{"compound": "HgGa4Sb4Te", "space_group": "R3m", "method": "r2SCAN", "ε_elec from r2SCAN": 15.82}
{"compound": "O4SrY2", "space_group": "Pnma, orthorhombic", "method": "r2SCAN", "ε_elec from r2SCAN": 3.87}
{"compound": "Cd3S2Se", "space_group": "Imm2, orthorhombic", "method": "r2SCAN", "ε_elec from r2SCAN": 5.84}
{"compound": "Mg2P4SiSn", "space_group": "I-4, tetragonal", "method": "r2SCAN", "ε_elec from r2SCAN": 7.97}
{"compound": "CaNb2O21P6", "space_group": "C2/m, monoclinic", "method": "r2SCAN", "ε_elec from r2SCAN": 3.11}
{"compound": "Al12CaO19", "space_group": "P63/mmc, hexagonal", "method": "r2SCAN", "ε_elec from r2SCAN": 3.08}
{"compound": "Cu2S3SiTeZn", "space_group": "P1, triclinic", "method": "r2SCAN", "ε_elec from r2SCAN": 7.79}
{"compound": "AlFGeSr", "space_group": "P3m1, trigonal", "method": "r2SCAN", "ε_elec from r2SCAN": 9.03}
{"compound": "Mg2O4Ti", "space_group": "C2/m, monoclinic", "method": "r2SCAN", "ε_elec from r2SCAN": 3.85}
{"compound": "AgIn5S4Te4", "space_group": "P-42m, tetragonal", "method": "r2SCAN", "ε_elec from r2SCAN": 8.09}
{"compound": "Al2C2O2ScY", "space_group": "R-3m, rhombohedral", "method": "r2SCAN", "ε_elec from r2SCAN": 7.34}
{"compound": "Ba6Nb4O18Sn", "space_group": "R-3m, rhombohedral", "method": "r2SCAN", "ε_elec from r2SCAN": 4.51}
{"compound": "BaIn2Te4", "space_group": "Cccm, orthorhombic", "method": "r2SCAN", "ε_elec from r2SCAN": 7.18}
{"compound": "AlTe", "space_group": "P63/mmc, hexagonal", "method": "r2SCAN", "ε_elec from r2SCAN": 7.05}
{"compound": "BaO11Ti5", "space_group": "P21/c, monoclinic", "method": "r2SCAN", "ε_elec from r2SCAN": 5.41}
{"compound": "InO6Sc3", "space_group": "Cmc21, orthorhombic", "method": "r2SCAN", "ε_elec from r2SCAN": 4.61}